## Ni2In3Bi in Fmm2
HSE06 results
calculated bandgap energy: 0.00 eV